Calculated properties

r²SCAN-D4//ωB97X-D3(BJ) gives the SiF₂(NH₂)⁻ + NH₂ channel of dissociative attachment to SiF₂(NH₂)₂ in the gas phase (remark: not checked against measurements) a 0 K thermochemical limit for the reaction of 3.26 eV.

B2GP-PLYP-D3(BJ)//ωB97X-D3(BJ) gives the reaction IrCl(NH₂)(g) + e⁻ → Ir(NH₂)⁺(g) + Cl⁻(g) + e⁻ (remark: not checked against measurements; a ground state's spin is unsure; spin-contaminated) a 0 K thermochemical limit for the reaction of 8.35 eV.

CCSD(T)//ωB97X-D3(BJ) gives SiCl(g) + e⁻ → Si⁻(g) + Cl(g) (remark: not checked against measurements) a 0 K thermochemical limit for the reaction of 2.92 eV.

PBE0-D3(BJ)//ωB97X-D3(BJ) predicts that the gas-phase reaction e + BHCl → BCl + H⁺ + 2e (remark: not checked against measurements) has a 0 K thermochemical limit for the reaction of 16.51 eV.

PBE0-D3(BJ)//ωB97X-D3(BJ) predicts that the gas-phase dissociative ionization e⁻ + PH2(NMe2) → PH2⁺ + NMe2 + 2 e⁻ (remark: not checked against measurements) has a 0 K thermochemical limit for the reaction of 12.66 eV.

PBE0-D3(BJ)//ωB97X-D3(BJ) gives the gas-phase dissociative electron attachment e⁻ + IrCp(N2) → Ir(N2)⁻ + Cp (remark: not checked against measurements; a ground state's spin is unsure) a 0 K thermochemical limit for the reaction of 2.39 eV.

r²SCAN-D4//ωB97X-D3(BJ) gives the gas-phase electron-impact dissociative ionization e + SnCl₂Br → SnCl₂⁺ + Br + 2e (remark: not checked against measurements) a 0 K thermochemical limit for the reaction of 11.36 eV.

B2GP-PLYP-D3(BJ)//ωB97X-D3(BJ) gives the gas-phase dissociative ionization e⁻ + InMe(NHtBu) → In(NHtBu)⁺ + CH3 + 2 e⁻ (remark: not checked against measurements) a 0 K thermochemical limit for the reaction of 7.83 eV.

PBE0-D3(BJ)//ωB97X-D3(BJ) gives the gas-phase reaction e + COF₂ → CF₂ + O⁺ + 2e (remark: not checked against measurements) a 0 K thermochemical limit for the reaction of 20.73 eV.

B2GP-PLYP-D3(BJ)//ωB97X-D3(BJ) predicts that the gas-phase ion-pair formation e⁻ + WO2Et2 → W(O)Et2⁺ (rearranged) + O⁻ + e⁻ (remark: not checked against measurements) has a 0 K thermochemical limit for the reaction of 12.85 eV.

PBE0-D3(BJ)//ωB97X-D3(BJ) gives the gas-phase dissociative electron attachment e⁻ + BiMe2 → BiMe⁻ + CH3 (remark: not checked against measurements) a 0 K thermochemical limit for the reaction of 0.76 eV.

r²SCAN-D4//ωB97X-D3(BJ) gives the gas-phase ion-pair process e⁻ + Co(CO)₂(NO)(NH₃) → Co(CO)₂(NH₃)⁺ + NO⁻ + e⁻ (remark: not checked against measurements) a 0 K thermochemical limit for the reaction of 8.62 eV.

PBE0-D3(BJ)//ωB97X-D3(BJ) gives the RuI + I⁻ channel of DEA to gaseous RuI₂ (remark: not checked against measurements) a 0 K thermochemical limit for the reaction of -0.13 eV.

B2GP-PLYP-D3(BJ)//ωB97X-D3(BJ) predicts that the dissociative attachment process e + FeCl₂(CO)₂ → Cl + FeCl(CO)₂⁻ in the gas phase (remark: not checked against measurements) has a 0 K thermochemical limit for the reaction of 1.47 eV.

r²SCAN-D4//ωB97X-D3(BJ) predicts that the Co(CO)(N₂)⁻ + NO channel of dissociative attachment to Co(CO)(NO)(N₂) in the gas phase (remark: not checked against measurements) has a 0 K thermochemical limit for the reaction of 1.32 eV.

ωB97M-V//ωB97X-D3(BJ) predicts that the gas-phase dissociative ionization e⁻ + SiCpH → SiH⁺ + Cp + 2 e⁻ (remark: not checked against measurements) has a 0 K thermochemical limit for the reaction of 10.86 eV.

CCSD(T)//ωB97X-D3(BJ) gives the gas-phase ion-pair formation e⁻ + SiHMe → SiMe⁺ + H⁻ + e⁻ (remark: not checked against measurements) a 0 K thermochemical limit for the reaction of 9.51 eV.

ωB97M-V//ωB97X-D3(BJ) gives the gas-phase dissociative ionization e⁻ + SnMe3Ph → SnMe2Ph + CH3⁺ + 2 e⁻ (remark: not checked against measurements) a 0 K thermochemical limit for the reaction of 12.70 eV.

ωB97M-V//ωB97X-D3(BJ) gives the gas-phase dissociative electron attachment e⁻ + HfCl(OMe) → Hf(OMe) + Cl⁻ (remark: not checked against measurements; the spin-orbit correction may lower a closed shell slightly too much) a 0 K thermochemical limit for the reaction of 1.66 eV.

ωB97M-V//ωB97X-D3(BJ) predicts that the reaction MoH(CO)₂(g) + e⁻ → MoH(CO)⁻(g) + CO⁺(g) + e⁻ (remark: not checked against measurements; a ground state's spin is unsure) has a 0 K thermochemical limit for the reaction of 14.81 eV.

B2GP-PLYP-D3(BJ)//ωB97X-D3(BJ) predicts that the Ir(CO)₃⁻ + NO channel of dissociative attachment to Ir(CO)₃(NO) in the gas phase (remark: not checked against measurements) has a 0 K thermochemical limit for the reaction of -0.27 eV.

B2GP-PLYP-D3(BJ)//ωB97X-D3(BJ) predicts that the gas-phase electron-impact dissociative ionization e + YBr₃ → YBr₂⁺ + Br + 2e (remark: not checked against measurements) has a 0 K thermochemical limit for the reaction of 11.16 eV.

PBE0-D3(BJ)//ωB97X-D3(BJ) gives the gas-phase negative-ion formation process MgS + e⁻ → S⁻ + Mg (remark: not checked against measurements) a 0 K thermochemical limit for the reaction of 0.02 eV.

r²SCAN-D4//ωB97X-D3(BJ) gives the gas-phase dissociative ionization e⁻ + MgEt(NH2) → Mg(NH2)⁺ + C2H5 + 2 e⁻ (remark: not checked against measurements) a 0 K thermochemical limit for the reaction of 9.28 eV.